Simulation summary

Formula; Functional; E_form [eV atom⁻¹]; expt.
B27 iron monoboride; PET-OMat-S (machine-learned potential); -0.4; formation enthalpy = -71.1 kJ/mol (298 K)